Computed values

When the (10-11) surface of Ba6Y2Ti4O17 (space group P63/mmc) (ending in Ba over BaO and, on the other side, ending in BaO over 2 O) is calculated with r2SCAN meta-GGA, the average surface formation energy is 1.45 J m-2 and the average tensile surface stress (τ11 + τ22)/2 is 0.5 N/m.